intermetallic Ti₂TaW₅ in No. 12, under biaxial strain of +4.5% in the (001) plane, other dimensions fixed
functional: EAM (force field)
E(ε) − E(0): 95.85 meV atom⁻¹
half-trace of the in-plane stress tensor (compression negative): 19.20 GPa

ZnGeN₂ (zinc germanium dinitride) in No. 122, under biaxial strain of +1% in the (001) plane
functional: N12
E(ε) − E(0): 1.527 meV atom⁻¹
half-trace of the in-plane stress tensor (compression negative): 2.275 GPa

elemental silicon-III, under biaxial strain of -2.4% in the (001) plane
functional: GFN1-xTB (tight binding)
E(ε) − E(0): 11.64 meV atom⁻¹
half-trace of the in-plane stress tensor (compression negative): -4.075 GPa

2H-WSe2 in P63/mmc, +3% uniaxial strain along [11-20]
functional: rev-vdW-DF2
E(ε) − E(0): 9.487 meV atom⁻¹
longitudinal stress in uniaxial tension (+) or compression (−): 4.798 GPa

intermetallic Ti₂W₃ in No. 166, under biaxial strain of +3% in the (0001) plane, other dimensions fixed
functional: MACE-MPA-0 (machine-learned potential)
E(ε) − E(0): 38.56 meV atom⁻¹
half-trace of the in-plane stress tensor (compression negative): 11.85 GPa

SnGe3Si6 in Imm2, +3% biaxial strain in the (100) plane
functional: BEEF-vdW
E(ε) − E(0): 20.22 meV atom⁻¹
half-trace of the in-plane stress tensor (compression negative): 4.588 GPa

half-Heusler PdYSb, under biaxial strain of -3.6% in the (001) plane
functional: optB86b-vdW
E(ε) − E(0): 32.40 meV atom⁻¹
half-trace of the in-plane stress tensor (compression negative): -6.342 GPa

GeSi₂ in No. 119, uniaxial strain ∥ [001]: +2.4%
functional: LDA
E(ε) − E(0): 4.260 meV atom⁻¹
longitudinal stress in uniaxial tension (+) or compression (−): 2.843 GPa

copper indium gallium telluride Cu₂InGaTe₄ in No. 121, under biaxial strain of +1% in the (001) plane
functional: N12
E(ε) − E(0): 0.942 meV atom⁻¹
half-trace of the in-plane stress tensor (compression negative): 0.610 GPa

potassium rubidium bismuth fluoride K₂RbBiF₆ in No. 146, under biaxial strain of +3% in the (112̄0) plane, other dimensions fixed
functional: LDA
E(ε) − E(0): 7.134 meV atom⁻¹
half-trace of the in-plane stress tensor (compression negative): 1.860 GPa

orthorhombic-II hafnium dioxide, uniaxial strain ∥ [010]: -2%
functional: PET-OMat-S (machine-learned potential)
E(ε) − E(0): 3.204 meV atom⁻¹
longitudinal stress in uniaxial tension (+) or compression (−): -5.227 GPa

Sn₃Pb₃S₂Se₄ in No. 164, under uniaxial strain of +2.25% in the [11̄00] direction, other dimensions fixed
functional: r2SCAN
E(ε) − E(0): 3.860 meV atom⁻¹
longitudinal stress in uniaxial tension (+) or compression (−): 1.953 GPa